DFT results

Sn2AuNi (P-3m1) was studied in r²SCAN, where its energy of formation equals -0.20 eV per atom.

Within r²SCAN, Pt3OsTh2Si4 (P-4m2) is found to have an energy of formation of -1.12 eV per atom.